Crystal, Symmetry, Case, Theory, Remark, Work function [eV], measured
B20 PtGa, -, "(110) surface plane, film thickness 6.9 Å", DFT-PBE, -, 4.49, -
MnCoNi2, "F-43m, #216", "(110) surface plane, film thickness 7.9 Å", DFT-PBEsol, -, 4.73, -
Pt2SSeTe2, "P3m1, #156", "free-standing 2D crystal, 1L nanosheet", PBE+D3(BJ), doubtful, 4.79, -
B20 RhSn, -, "(001) surface plane, film thickness 10.2 Å", DFT-r2SCAN, -, 4.42, -
B3NP2, Imm2, "(100) surface, 4.5 Å film", DFT-r2SCAN, -, 5.82, -
NbSSe, -, free-standing 2D crystal, RPBE, doubtful, 5.24, -
RuPdSi4, R-3m, "(11-20) surface, 4.0 Å film", DFT-PBE, -, 4.68, -
fluorite-type cobalt disilicide, "Fm-3m, #225", "(111) surface plane, film thickness 12.2 Å", DFT-PBE, -, 4.91, CoSi2 (Fm-3m): work function 4.55 eV (polycrystal)
HfZrRu2Sb2, R3m, "(11-20) surface, 4.4 Å film", DFT-PBEsol, -, 3.97, -
HfPdAl, F-43m, "(110) surface, 8.7 Å film", DFT (LDA), -, 4.16, -
RuCoSi2, -, "(100) surface slab, ca. 9 Å thick, outermost ruthenium exchanged for palladium", DFT-PBE, -, 4.58, -
WGeSi, "Cmcm, #63", "(001) surface plane, film thickness 9.3 Å", DFT-r2SCAN, -, 4.43, -
Nb3Te4, "P63/m, #176", "(0001) surface plane, film thickness 7.2 Å", DFT-PBEsol, -, 4.41, -
ordered CoGe0.5Si0.5, "C2/m, #12", "(100) surface plane, film thickness 5.8 Å", DFT-PBE, -, 4.43, -
Ba2LiOsO6, Fm-3m, "(110) surface, 5.7 Å film", DFT-PBEsol, -, 3.94, -
Co3Pd, "Imm2, #44", "(100) surface plane, film thickness 7.7 Å", DFT-PBEsol, -, 4.49, -
cubic zirconium nitride, -, "(001) surface plane, film thickness 13.7 Å", revPBE, -, 2.07, ZrN (Fm-3m): work function 3.9 eV
titanium monosilicide, "Cmmm, #65", "(010) surface plane, film thickness 8.2 Å", DFT-r2SCAN, -, 3.52, -
cadmium tin arsenide, "R-3m, #166", "(11-20) surface plane, film thickness 8.0 Å", DFT-PBEsol, -, 4.68, -
GeSiC, "C2/m, #12", "(010) surface plane, film thickness 6.9 Å", DFT-PBEsol, -, 4.50, -
PtNiSi2, "Pmc21, #26", "(010) surface plane, film thickness 17.3 Å", DFT-PBEsol, -, 4.78, -
AgAu, "P4/mmm, #123", "(101) surface plane, film thickness 14.1 Å", DFT-PBEsol, -, 4.92, -
zirconium nitride chloride, -, "substitutional sulfur impurity at the chlorine site (SCl) in a sheet, 1-in-8 replacement", DFT-PBEsol, doubtful, 7.02, -
HfSn, "R-3m, #166", "(11-20) surface plane, film thickness 11.2 Å", DFT-PBEsol, -, 3.64, -
zinc silicon phosphide, "R3m, #160", "(11-20) surface plane, film thickness 5.7 Å", DFT-PBE, -, 5.47, -
BC17, -, free-standing 2D crystal, RPBE, -, 5.28, -
Ti3N2, "R-3c, #167", "(0001) surface plane, film thickness 7.2 Å", DFT-r2SCAN, -, 4.67, -
TiSnSe4, "C2/m, #12", "free-standing 2D crystal, 1L nanosheet", DFT (LDA), -, 5.91, -
AuBi2, "Fm-3m, #225", "(111) surface plane, film thickness 16.4 Å", DFT-PBE, -, 4.07, -
Ta2NbVTeSe7, -, free-standing 2D crystal, DFT-PBEsol, doubtful, 4.90, -
nickel monoaluminide, -, "(110) surface slab, ca. 8 Å thick, outermost aluminum exchanged for silicon", DFT-PBEsol, -, 5.04, -
orthorhombic TiNiSi, Pnma, "(001) surface, 7.0 Å film", DFT-PBEsol, -, 4.03, -